When a Ga atom (bonded to 5 O; 3.65 Å from the defect) at an O vacancy (charge +2; the missing O was bonded to 1 In, 2 Ga and 1 Zn; nearest metals Ga at 2.1 Å, In at 2.2 Å, Ga at 2.3 Å, Zn at 2.4 Å and Ga at 3.6 Å) in amorphous InGaZnO4 cooled from the melt at 270 K/ps is calculated with HSE06 on r²SCAN geometries (remark: such values missed their lab check; a learned potential made the glass), the ⁷¹Ga quadrupolar coupling constant C_Q is -13.6 MHz.